DFT results

(110)-oriented molybdenum with 4.8 × 10¹⁴ sulfur atoms/cm² added to its bare surface, recoil ejection of MoS from the surface, kick along the outward normal to the group MoS as a whole with ligands that it shared with its neighbours, which has 10 Mo-Mo, 1 Mo-S and 2 S-Mo bonds to the surface and whose Mo lies 1.74 Å below the highest atom, 0.84 nm² cell at 0 K
functional: DFT-r2SCAN
mean length of the Mo-Mo bonds anchoring it to the surface, before the kick: 2.90 Å
molybdenum–sulfur bond length to the surface before the kick: 2.78 Å
mean length of its S-Mo bonds to the surface before the kick: 2.41 Å
length of the group's internal Mo-S bond before the kick: 2.44 Å
sum of Bader charges over the group's atoms prior to recoil: -0.36 e
QTAIM charge of the kicked Mo atom prior to the kick: 0.34 e